optB88-vdW//rev-vdW-DF2 predicts that the dissociation of SiClN(C(CH3)(NCH3))(CH3)* into Me-amd* and SiCl* on the Si-terminated (011) surface of MnP-type RhSi (axes b < a < c) (Me-amd: N,N'-dimethylacetamidinate) (remark: not checked against measurements) has a reaction energy with each species adsorbed separately of 0.44 eV. r2SCAN+rVV10//rev-vdW-DF2 predicts that *CHCHCHCHCCHO → *CCHCHCHCCHO + *H over Ir(211) (remark: not checked against measurements) has a reaction energy with each species adsorbed separately of 0.01 eV. RPBE//rev-vdW-DF2 gives *MoO(NH3)Cl4 → *MoOCl4 + *NH3 on β-Mo2N(001) (Mo/N-terminated) (remark: this method puts whole depositions too far uphill; the program warned about an electronic state) a reaction energy with each species adsorbed separately of -1.52 eV. r2SCAN+rVV10//rev-vdW-DF2 gives *SiHCl → *SiCl + *H over Ni(111) (remark: not checked against measurements) a reaction energy with each species adsorbed separately of -0.61 eV. RPBE//r2SCAN+rVV10 gives the reaction GeH3* → GeH2* + H* (decomposition of an adsorbed fragment; the group's H moves to a surface Si atom that is two bonds from its site, and its Ge atom bonds to a surface Si atom that is bonded to its site) at the two atoms of one dimer (Si-GeH3 and Si-H) on otherwise clean Si (001)-2×1 surface with +3.0% in-plane lattice strain (2.51 nm² cell) (remark: not checked against measurements; a bare dimer is flat rather than buckled in some state; on this stretched face a flat dimer may be lower; the path was followed in a higher electronic state) a reaction energy of 0.16 eV. r2SCAN+rVV10//rev-vdW-DF2 predicts that the reaction Sc(Me-amd)Cp2* + H* → ScCp2* + HMe-amd* on Al/Sc-terminated Al3Sc(111) (HMe-amd: N,N'-dimethylacetamidine, Me-amd: N,N'-dimethylacetamidinate) (remark: this method puts whole depositions too far uphill) has a reaction energy with each species adsorbed separately of 0.06 eV. r2SCAN+rVV10 gives the reaction imidazole → N2C3H3* + H* (by N-H scission, with the H going to the surface's N) on bare TiN(100) (1.16 nm² cell) (remark: not checked against measurements) an energy change of reaction from isolated reactants to adsorbed products of -0.79 eV. r2SCAN+rVV10//rev-vdW-DF2 predicts that decomposition of adsorbed SiH(CH3)2 to adsorbed SiHCH3 and adsorbed CH3 on the Ru(0001) surface (remark: not checked against measurements; a bond is so stretched that an adsorbate may be little more than its pieces) has a reaction energy with each species adsorbed separately of -0.53 eV. rev-vdW-DF2 gives *BHF2 → *BF2 + *H over Mo(110) (remark: not checked against measurements) a reaction energy with each species adsorbed separately of 0.01 eV. RPBE//r2SCAN+rVV10 predicts that the reaction CH3* + H* → CH4(g) (recombinative desorption) at two bonded surface atoms (Ga-CH3 and N-H) on otherwise clean GaN(10-10) under +3.0% in-plane strain (1.40 nm² cell) (remark: not checked against measurements) has a reaction energy including product desorption of 1.07 eV, an E_rxn, adsorbed final state, no desorption of 1.18 eV and an E_des (product) of -0.11 eV. optB88-vdW//rev-vdW-DF2 gives the elementary step SiCl3OCH(CH3)2* + * → CH3CH(CH3)O* + SiCl3* on Si-terminated TiSi2(111) in the C54 phase (remark: not checked against measurements) a reaction energy with each species adsorbed separately of -0.31 eV. r2SCAN+rVV10 predicts that the reaction C5H9O2* + H2O → tBuCOOH + OH* at a full inhibitor layer of pivalic acid (bound by tBuCOOH + OH* → C5H9O2* + H2O; 2.8 per nm²) on OH-terminated amorphous SiO2 (4.1 OH nm⁻²) (1.45 nm² cell) (remark: this method missed its lab check on layers' densities and losses; one patch of a glass that a learned potential made; the slab has a lower form) has an energy change of reaction from isolated reactants to adsorbed products of -0.40 eV, a reaction energy including product desorption, relative to the separated reactants of 0.26 eV and a byproduct desorption energy, E_des of 0.65 eV. RPBE//rev-vdW-DF2 gives IrH(PF3)2(ads) → Ir(PF3)2(ads) + H(ads) on Si-terminated IrSi(011) (axes b < a < c) (remark: this method puts whole depositions too far uphill) a reaction energy with each species adsorbed separately of 0.20 eV. r2SCAN+rVV10 predicts that the reaction Hf(MeCp)2Me(OMe) → C14H19HfO* + H* (by C-H scission; Hf(MeCp)2Me(OMe) = methoxo(methyl)bis(methylcyclopentadienyl)hafnium) on bare W(110) (1.13 nm² cell) (remark: not checked against measurements) has an energy change of reaction from isolated reactants to adsorbed products of -3.99 eV. rev-vdW-DF2 predicts that the reaction W((CH3)3CN)(N(CH3)2)2* → W((CH3)3CN)(N(CH3)2)* + N(CH3)2* on Si-terminated tetragonal WSi2(112) (remark: this method puts whole depositions too far uphill) has a reaction energy with each species adsorbed separately of -0.59 eV. optB88-vdW//rev-vdW-DF2 gives the reaction RhCp(CO)2* → Rh(cyclo[CCHCHCHCH])(CO)2* + H* on Rh(211) (remark: this method puts whole depositions too far uphill; a bond is so stretched that an adsorbate may be little more than its pieces) a reaction energy with each species adsorbed separately of 0.16 eV.